| Compound | Symmetry | Case | Theory | Remark | Result |
|---|---|---|---|---|---|
| Rh2O3(II)-type indium(III) oxide(100) | - | - | band alignment (HSE06, as a correction to r2SCAN+rVV10) | about 1.4 eV more on a face of like energy | HSE06 valence band offset (hole barrier) from CdTe at the most stable surface 1.22 eV |
| Y3CoO6(21-34) | R-3 | against: CdTe | band alignment (HSE06, as a correction to r2SCAN+rVV10) | about 0.6 eV more on a face of like energy | HSE06 valence band offset (hole barrier) from CdTe at the most stable surface 0.24 eV; HSE06 limiting barrier height for carriers from CdTe 0.24 eV |